Calculated properties

crystal, symmetry, case, theory, result, measured
monoclinic Hf1 S1 Se7 Sn3, "Cm, #8", uniaxially strained by +1% along [010], optB88-vdW, cell volume per atom 26.9 Å³/atom, -
Hf2ZrCo, Cmc21, -, HISS, cell volume per atom 19.7 Å³/atom, -
MoO3-II, P21/m, -, r2SCAN+rVV10, lowest photon energy hν with α ≥ 10 μm⁻¹ 3.402 eV; R(589 nm) 20.49 %; RI at 589 nm 2.654; Im(ñ) at 589 nm 0.000; RI at 193 nm 1.565; Im(ñ) at 193 nm 1.274, MoO3 (Pnma): refractive index 2.3
monoclinic cesium iron zirconium fluoride Cs₂Fe₃ZrF₁₂, "C2/m, #12", -, PBE+U, cell volume per atom 18.4 Å³/atom, -